Simulation summary

| Crystal | Space group | System | Functional | Remark | Result |
|---|---|---|---|---|---|
| orthorhombic BiAs3Se3O4 | Amm2 | - | r²SCAN | doubtful: the cell and its end members may not have kept one structure | energy of mixing from Bi4Se3O4 and As4Se3O4 in the Amm2 structure 34.35 meV/atom |
| Hf3C2 | R-3m | (11-20) surface, 9.8 Å film | PET-OMAD-S (machine-learned potential) | - | surface energy 2.81 J/m2 |